Calculated properties

compound  system  functional  remark  result
Cl-doped amorphous Ga-Zn-O (one Cl_O, Ga:Zn = 1:5)  at an O site originally bonded to Zn at 1.90 Å, Zn at 1.95 Å, Zn at 1.99 Å, Zn at 2.06 Å  hybrid DFT (HSE06)  a learned potential made the glass; not checked against measurements; one site in one model  energy change on filling the oxygen vacancy from ½Cl2 (charge 0 before and +1 after, Fermi level at the conduction band edge, negative if favourable) -1.89 eV; energy change on filling the oxygen vacancy from ½Cl2 (charge +2 before and +1 after, Fermi level at the conduction band edge, negative if favourable) -2.51 eV
Cl on O's site in amorphous In-Zn oxide (In:Zn = 1:5)  at an O site originally bonded to Zn at 1.96 Å, Zn at 1.99 Å, Zn at 2.01 Å, Zn at 2.09 Å  DFT (r2SCAN)  a learned potential made the glass; not checked against measurements; one site in one model  energy change on filling the oxygen vacancy from ½Cl2 (charge 0 before and +1 after, Fermi level at the conduction band edge, negative if favourable) -2.35 eV; energy change on filling the oxygen vacancy from ½Cl2 (charge +2 before and +1 after, Fermi level at the conduction band edge, negative if favourable) -1.44 eV
N_O in low-density a-InGaZnO4 (5.53 g/cm³)  at an O site originally bonded to Ga at 1.90 Å, In at 2.25 Å, In at 2.25 Å, In at 2.32 Å  HISS  a learned potential made the glass; not checked against measurements, and a related check on crystals missed; one site in one model  energy change on filling the oxygen vacancy from ½N2 (charge 0 before and -1 after, Fermi level at the conduction band edge, negative if favourable) 1.62 eV; energy change on filling the oxygen vacancy from ½N2 (charge +2 before and -1 after, Fermi level at the conduction band edge, negative if favourable) 0.29 eV
N on O's site in amorphous In-Ga-Zn oxide (In:Ga:Zn = 5:1:3)  at an O site originally bonded to Zn at 1.99 Å, In at 2.05 Å, In at 2.09 Å  HSE06 (relaxed in HSE06)  a learned potential made the glass; not checked against measurements, and a related check on crystals missed; one site in one model  energy change on filling the oxygen vacancy from ½N2 (charge 0 before and -1 after, Fermi level at the conduction band edge, negative if favourable) 1.86 eV; energy change on filling the oxygen vacancy from ½N2 (charge +2 before and -1 after, Fermi level at the conduction band edge, negative if favourable) 1.78 eV
substitutional N at the O site in a-InGaZnO with In:Ga:Zn = 2:3:1  at an O site originally bonded to Ga at 1.94 Å, Ga at 2.06 Å, In at 2.23 Å, In at 2.37 Å  HISS  a learned potential made the glass; not checked against measurements, and a related check on crystals missed; one site in one model  energy change on filling the oxygen vacancy from ½N2 (charge 0 before and -1 after, Fermi level at the conduction band edge, negative if favourable) -1.03 eV; energy change on filling the oxygen vacancy from ½N2 (charge +2 before and -1 after, Fermi level at the conduction band edge, negative if favourable) -1.60 eV
N-doped amorphous Ga-Zn-O (one N_O, Ga:Zn = 5:1)  at an O site originally bonded to Ga at 1.87 Å, Ga at 1.93 Å, Ga at 1.95 Å  hybrid DFT (HSE06)  a learned potential made the glass; not checked against measurements, and a related check on crystals missed; one site in one model  energy change on filling the oxygen vacancy from ½N2 (charge 0 before and -1 after, Fermi level at the conduction band edge, negative if favourable) -0.85 eV; energy change on filling the oxygen vacancy from ½N2 (charge +2 before and -1 after, Fermi level at the conduction band edge, negative if favourable) -1.63 eV
single F-for-O substitution in amorphous-phase Ga2O3  at an O site originally bonded to Ga at 1.83 Å, Ga at 1.93 Å, Ga at 1.95 Å  DD-PBE0  a learned potential made the glass; not checked against measurements; one site in one model  energy change on filling the oxygen vacancy from ½F2 (charge 0 before and +1 after, Fermi level at the conduction band edge, negative if favourable) -3.54 eV; energy change on filling the oxygen vacancy from ½F2 (charge +2 before and +1 after, Fermi level at the conduction band edge, negative if favourable) -5.81 eV
F-doped amorphous In-Ga-O (one F_O, In:Ga = 1:5)  at an O site originally bonded to Ga at 1.85 Å, Ga at 1.86 Å, In at 2.18 Å  HISS  a learned potential made the glass; not checked against measurements; one site in one model  energy change on filling the oxygen vacancy from ½F2 (charge 0 before and +1 after, Fermi level at the conduction band edge, negative if favourable) -3.84 eV; energy change on filling the oxygen vacancy from ½F2 (charge +2 before and +1 after, Fermi level at the conduction band edge, negative if favourable) -6.44 eV
substitutional Cl at the O site in a-InGaZnO with In:Ga:Zn = 3:1:1  mean over sites  HSE06 (relaxed in HSE06)  a learned potential made the glass; not checked against measurements  energy change on filling the oxygen vacancy from ½Cl2 (charge 0 before and +1 after, Fermi level at the conduction band edge, negative if favourable) -1.86 eV; energy change on filling the oxygen vacancy from ½Cl2 (charge +2 before and +1 after, Fermi level at the conduction band edge, negative if favourable) -1.56 eV
substitutional N at the O site in a-InGaZnO with In:Ga:Zn = 2:1:1  at an O site originally bonded to Zn at 1.99 Å, Zn at 2.02 Å, In at 2.15 Å, In at 2.17 Å  HISS  a learned potential made the glass; not checked against measurements, and a related check on crystals missed; one site in one model  energy change on filling the oxygen vacancy from ½N2 (charge 0 before and -1 after, Fermi level at the conduction band edge, negative if favourable) -0.58 eV; energy change on filling the oxygen vacancy from ½N2 (charge +2 before and -1 after, Fermi level at the conduction band edge, negative if favourable) -1.88 eV
F-doped amorphous In-Ga-O (one F_O, In:Ga = 1:1)  at an O site originally bonded to Ga at 1.85 Å, Ga at 1.88 Å, Ga at 2.04 Å  DFT (r2SCAN)  a learned potential made the glass; not checked against measurements; one site in one model; includes a lasting rearrangement of the glass  energy change on filling the oxygen vacancy from ½F2 (charge 0 before and +1 after, Fermi level at the conduction band edge, negative if favourable) -5.08 eV; energy change on filling the oxygen vacancy from ½F2 (charge +2 before and +1 after, Fermi level at the conduction band edge, negative if favourable) -4.41 eV
substitutional F at the O site in a-InGaZnO with In:Ga:Zn = 1:3:6  at an O site originally bonded to Ga at 1.83 Å, Zn at 2.04 Å, In at 2.13 Å  DD-PBE0  a learned potential made the glass; not checked against measurements; one site in one model  energy change on filling the oxygen vacancy from ½F2 (charge 0 before and +1 after, Fermi level at the conduction band edge, negative if favourable) -4.06 eV; energy change on filling the oxygen vacancy from ½F2 (charge +2 before and +1 after, Fermi level at the conduction band edge, negative if favourable) -4.84 eV
Cl on O's site in amorphous In-Ga-Zn oxide (In:Ga:Zn = 1:2:1)  at an O site originally bonded to Zn at 1.93 Å, Zn at 1.94 Å, Zn at 2.01 Å, Ga at 2.02 Å  HSE06 (relaxed in HSE06)  a learned potential made the glass; not checked against measurements; one site in one model  energy change on filling the oxygen vacancy from ½Cl2 (charge 0 before and +1 after, Fermi level at the conduction band edge, negative if favourable) -2.57 eV; energy change on filling the oxygen vacancy from ½Cl2 (charge +2 before and +1 after, Fermi level at the conduction band edge, negative if favourable) -2.42 eV
Cl on O's site in amorphous In-Ga-Zn oxide (In:Ga:Zn = 10:1:1)  at an O site originally bonded to Zn at 1.97 Å, In at 2.13 Å, Ga at 2.15 Å, In at 2.21 Å  DFT (r2SCAN)  a learned potential made the glass; not checked against measurements; one site in one model  energy change on filling the oxygen vacancy from ½Cl2 (charge +2 before and +1 after, Fermi level at the conduction band edge, negative if favourable) -1.45 eV
F on O's site in amorphous In-Ga-Zn oxide (In:Ga:Zn = 3:1:2)  at an O site originally bonded to In at 2.10 Å, In at 2.18 Å, In at 2.21 Å, In at 2.27 Å  hybrid DFT (HSE06)  a learned potential made the glass; not checked against measurements; one site in one model  energy change on filling the oxygen vacancy from ½F2 (charge 0 before and +1 after, Fermi level at the conduction band edge, negative if favourable) -4.89 eV; energy change on filling the oxygen vacancy from ½F2 (charge +2 before and +1 after, Fermi level at the conduction band edge, negative if favourable) -4.51 eV
substitutional N at the O site in a-InGaZnO with In:Ga:Zn = 4:1:1  at an O site originally bonded to Zn at 2.02 Å, In at 2.16 Å, In at 2.16 Å, In at 2.39 Å  HSE06 (relaxed in HSE06)  a learned potential made the glass; not checked against measurements, and a related check on crystals missed; one site in one model  energy change on filling the oxygen vacancy from ½N2 (charge 0 before and -1 after, Fermi level at the conduction band edge, negative if favourable) 0.60 eV; energy change on filling the oxygen vacancy from ½N2 (charge +2 before and -1 after, Fermi level at the conduction band edge, negative if favourable) 0.94 eV